Calculated properties

Cu3 In1 Sn4 Sr2 [C222], Sr-site Ca, 1 in 6; PBEsol; near-Fermi-level density of states (DOS, window half-width ≈ 0.4 eV) 0.305 states/eV per atom
CaSc2Zr3N6 [P-1], Ti substituting for Zr (site 2 of 2), 1 in 9; PBEsol; near-Fermi-level density of states (DOS, window half-width ≈ 0.4 eV) 0.211 states/eV per atom
C1 Ga1 Ta3 [Cmcm]; HISS; near-Fermi-level density of states (DOS, window half-width ≈ 0.4 eV) 0.276 states/eV per atom
TaNb2WCo8 [P3m1]; BEEF-vdW; near-Fermi-level density of states (DOS, window half-width ≈ 0.4 eV) 1.515 states/eV per atom
LiZrMn2Se6 [P-3m1]; LDA; near-Fermi-level density of states (DOS, window half-width ≈ 0.4 eV) 0.547 states/eV per atom; spin polarization ratio near the Fermi energy 8.35 %; maximum local spin moment 3.324 μB
N2 Sc3 Sn2 Zr1 [P3m1], Zr-site Mo, 1 in 4; r2SCAN; near-Fermi-level density of states (DOS, window half-width ≈ 0.4 eV) 0.382 states/eV per atom
Y2Rh3Sn5 [Cmc21]; HSE06; near-Fermi-level density of states (DOS, window half-width ≈ 0.4 eV) 0.340 states/eV per atom
Al3 W1 [Pmm2], W-site Mn, 1 in 8; r2SCAN+rVV10; near-Fermi-level density of states (DOS, window half-width ≈ 0.4 eV) 0.316 states/eV per atom; spin polarization ratio near the Fermi energy -11.49 %; net spin magnetisation per cell 2.758 μB; maximum local spin moment 3.181 μB
La4 Si3 [I-43d], neutral Si vacancy defect, 28-atom cell; HSE06; near-Fermi-level density of states (DOS, window half-width ≈ 0.4 eV) 0.580 states/eV per atom
P2 W1 [C2/m]; vdW-DF; near-Fermi-level density of states (DOS, window half-width ≈ 0.4 eV) 0.329 states/eV per atom
Al5 Ni2 Ti1 [I4/mmm]; HSE12s; near-Fermi-level density of states (DOS, window half-width ≈ 0.4 eV) 0.242 states/eV per atom
Mn1 Se4 Sn1, neutral Se vacancy defect (next to 1 Mn and 2 Sn) in a sheet, 36-atom cell; r2SCAN; near-Fermi-level density of states (DOS, window half-width ≈ 0.4 eV) 0.244 states/eV per atom; spin polarization ratio near the Fermi energy 45.07 %; maximum local spin moment 3.868 μB
Ba4 Nb3 O12 Sc1 [Im-3m], neutral O vacancy defect (next to 1 Nb and 1 Sc), 40-atom cell; r2SCAN; near-Fermi-level density of states (DOS, window half-width ≈ 0.4 eV) 0.298 states/eV per atom
Ag6 Al4 Y1 [P-6m2]; HSE06; near-Fermi-level density of states (DOS, window half-width ≈ 0.4 eV) 0.294 states/eV per atom
Ge2 Ru1 Zr2 [P4/mbm], neutral H at an interstitial site, 30-atom cell; HSE06; near-Fermi-level density of states (DOS, window half-width ≈ 0.4 eV) 0.212 states/eV per atom
Co4 Mo1 Ti5 [P4/mmm]; r2SCAN+rVV10; near-Fermi-level density of states (DOS, window half-width ≈ 0.4 eV) 1.008 states/eV per atom